Simulation summary

compound	space group	system	functional	remark	result
trigonal CsAgTeCl<sub>6</sub>	P312, No. 149	(11-20) surface plane, 10.4 Å film	DFT-HSE06	doubtful: it includes the strain energy of another functional's geometry	surface energy 0.12 J/m²
monoclinic Ni<sub>2</sub>Cu	C2/c, No. 15	(110) surface plane, 10.7 Å film	DFT-HSE06	doubtful	work function 4.11 eV
tetragonal Ti<sub>3</sub>Ru<sub>2</sub>Au	P4/mmm, No. 123	(101) surface plane, 11.6 Å film	DFT-r2SCAN	-	density of states within about 0.2 eV of the Fermi level 0.786 states/eV per atom
rhombohedral V<sub>2</sub>IrC	R3m, No. 160	(11-20) surface plane, 8.5 Å film	SevenNet-0 (machine-learned potential)	-	surface energy 2.76 J/m²
β-indium monoselenide	-	Sc<sub>In</sub> defect, 1 in 16	HSE06+D3(BJ)	-	substitution energy -1.42 eV
rhombohedral Mn<sub>2</sub>Cr<sub>3</sub>AlSe<sub>8</sub>	R-3m, No. 166	neutral Al<sub>Cr</sub> defect, 28-atom cell	DFT-r2SCAN	-	mean outward shift of the defect site's first shell of neighbours 0.002 Å; largest shift of a host atom 0.012 Å
SrAu2Sn2	P4/nmm	-	DFT-r2SCAN	-	volume 25.2 Å³ per atom
monoclinic FeBi<sub>2</sub>F<sub>8</sub>	C2/m, No. 12	(010) surface plane, 11.0 Å film	DFT-PBEsol	-	ionization potential 3.97 eV